{"formula": "YbPd2", "sg": "Fd-3m", "xc": "TPSS", "density of electronic states g(E) within roughly 0.2 eV on either side of the Fermi level [states/eV per atom]": 0.628}
{"formula": "FeNiF6", "sg": "R-3, rhombohedral", "case": "at 8 GPa", "xc": "GGA-PBEsol", "density of electronic states g(E) within roughly 0.2 eV on either side of the Fermi level [states/eV per atom]": 0.300, "spin polarization near the Fermi level [%]": 58.42, "maximum local spin moment [Bohr magnetons]": 3.473}
{"formula": "SnAl2C", "sg": "R-3m, rhombohedral", "xc": "vdW-DF3-opt2", "density of electronic states g(E) within roughly 0.2 eV on either side of the Fermi level [states/eV per atom]": 0.258, "average band velocity magnitude at EF [10⁵ m/s]": 9.993}
{"formula": "Rh8Cu", "sg": "I4/mmm, tetragonal", "case": "at 4 GPa", "xc": "vdW-DF2", "density of electronic states g(E) within roughly 0.2 eV on either side of the Fermi level [states/eV per atom]": 2.011}
{"formula": "Ti5Se3S", "sg": "Cm, monoclinic", "xc": "r²SCAN", "density of electronic states g(E) within roughly 0.2 eV on either side of the Fermi level [states/eV per atom]": 0.717}
{"formula": "TiNb2Mn3", "sg": "P4/mmm, tetragonal", "case": "uniaxial strain ∥ [001]: +3.6%", "xc": "GGA-PBEsol", "remark": "doubtful: the average over energy may be far from the value at the Fermi level itself, and can even change the other way", "density of electronic states g(E) within roughly 0.2 eV on either side of the Fermi level [states/eV per atom]": 0.766}
{"formula": "WMn2Ge", "sg": "P4/mmm", "xc": "LDA", "density of electronic states g(E) within roughly 0.2 eV on either side of the Fermi level [states/eV per atom]": 0.453, "average band velocity magnitude at EF [10⁵ m/s]": 3.509, "Hill shear modulus [GPa]": 108.0, "Young's modulus (Voigt–Reuss–Hill average) [GPa]": 287.7, "c11 [GPa]": 436.0, "c12 [GPa]": 214.1}
{"formula": "Ge2Cd2SeTe3", "sg": "P3m1", "xc": "r2SCAN+rVV10", "density of electronic states g(E) within roughly 0.2 eV on either side of the Fermi level [states/eV per atom]": 0.215}
{"formula": "Pt5Cu", "sg": "P-62m, hexagonal", "xc": "rev-vdW-DF2", "density of electronic states g(E) within roughly 0.2 eV on either side of the Fermi level [states/eV per atom]": 1.617}
{"formula": "Fe3Cu2Co2", "sg": "C2/m, monoclinic", "case": "cell parameters taken from Ru3Cu2Co2", "xc": "r²SCAN", "density of electronic states g(E) within roughly 0.2 eV on either side of the Fermi level [states/eV per atom]": 0.772, "spin polarization near the Fermi level [%]": -69.04, "maximum local spin moment [Bohr magnetons]": 3.135}
{"formula": "ScPt5As", "sg": "P4/mmm, tetragonal", "xc": "HSE", "density of electronic states g(E) within roughly 0.2 eV on either side of the Fermi level [states/eV per atom]": 0.123, "Hill shear modulus [GPa]": 82.70, "Young's modulus (Voigt–Reuss–Hill average) [GPa]": 219.7, "c11 [GPa]": 307.0, "c12 [GPa]": 177.3, "c13 [GPa]": 157.3}
{"formula": "Hf6CuGa2", "sg": "P-62m", "case": "at 8 GPa", "xc": "GGA-PBEsol", "density of electronic states g(E) within roughly 0.2 eV on either side of the Fermi level [states/eV per atom]": 0.909}
{"formula": "Bi2SbS2", "sg": "C2/m, monoclinic", "case": "cell parameters taken from Bi2AsS2", "xc": "LDA", "density of electronic states g(E) within roughly 0.2 eV on either side of the Fermi level [states/eV per atom]": 0.066}
{"formula": "Hf3RhNi2Al3", "sg": "P-62m, hexagonal", "xc": "rev-vdW-DF2", "density of electronic states g(E) within roughly 0.2 eV on either side of the Fermi level [states/eV per atom]": 0.570}
{"formula": "Co3NiGe4", "sg": "Pm, monoclinic", "xc": "r²SCAN", "density of electronic states g(E) within roughly 0.2 eV on either side of the Fermi level [states/eV per atom]": 0.427}
{"formula": "FeSi-type CrGe", "case": "uniaxial strain ∥ [111]: -0.75%", "xc": "LDA", "density of electronic states g(E) within roughly 0.2 eV on either side of the Fermi level [states/eV per atom]": 0.940, "spin polarization near the Fermi level [%]": 34.17, "maximum local spin moment [Bohr magnetons]": 0.896}
{"formula": "Ca4CdSn2", "sg": "R-3m, rhombohedral", "xc": "r²SCAN", "density of electronic states g(E) within roughly 0.2 eV on either side of the Fermi level [states/eV per atom]": 0.164}
{"formula": "Ti4NbCo5", "sg": "P4/mmm, tetragonal", "case": "at 16 GPa", "xc": "rMS-RPBEl", "remark": "doubtful", "density of electronic states g(E) within roughly 0.2 eV on either side of the Fermi level [states/eV per atom]": 0.696, "maximum local spin moment [Bohr magnetons]": 1.022}
{"formula": "MnCoZn2", "sg": "I4/mmm", "case": "at 3 GPa", "xc": "HSE", "density of electronic states g(E) within roughly 0.2 eV on either side of the Fermi level [states/eV per atom]": 0.269, "spin polarization near the Fermi level [%]": -10.26, "maximum local spin moment [Bohr magnetons]": 4.069}
{"formula": "LaCuAl4Ge2", "sg": "R-3m, rhombohedral", "xc": "AM05", "density of electronic states g(E) within roughly 0.2 eV on either side of the Fermi level [states/eV per atom]": 0.202}
{"formula": "TiRu3", "sg": "I4/mmm, tetragonal", "xc": "GGA-PBEsol", "density of electronic states g(E) within roughly 0.2 eV on either side of the Fermi level [states/eV per atom]": 1.245, "average band velocity magnitude at EF [10⁵ m/s]": 3.348, "Hill shear modulus [GPa]": 101.3, "Young's modulus (Voigt–Reuss–Hill average) [GPa]": 270.5, "c11 [GPa]": 342.4, "c12 [GPa]": 252.1}
{"formula": "Cd2SeTe", "sg": "P4/nmm, tetragonal", "case": "uniaxial strain ∥ [100]: +3%", "xc": "LDA", "density of electronic states g(E) within roughly 0.2 eV on either side of the Fermi level [states/eV per atom]": 0.420}
{"formula": "Co2Au3In2Bi", "sg": "Pmm2, orthorhombic", "xc": "LDA", "density of electronic states g(E) within roughly 0.2 eV on either side of the Fermi level [states/eV per atom]": 0.941, "spin polarization near the Fermi level [%]": -57.94, "maximum local spin moment [Bohr magnetons]": 1.439}
{"formula": "LaLuAsBi", "sg": "R3m", "case": "+1.5% biaxial strain in the (0001) plane", "xc": "r²SCAN", "density of electronic states g(E) within roughly 0.2 eV on either side of the Fermi level [states/eV per atom]": 0.109, "ΔE vs. the undeformed cell [meV atom⁻¹]": 3.998, "average in-plane stress (tensile positive) [GPa]": 1.524}